First-principles data

Formula  Symmetry  System  Theory  Néel temperature by the fit to orders [K]
RbTlFe₂O₄  R3̄  transition: Néel  r2SCAN+U fit to orders, Monte Carlo  786